- O8V2W (Cmm2), under biaxial strain of +1% in the (001) plane: MACE-MPA-0 (machine-learned potential) energy relative to the unstrained cell 2.959 meV/atom, mean in-plane stress, positive in tension 3.553 GPa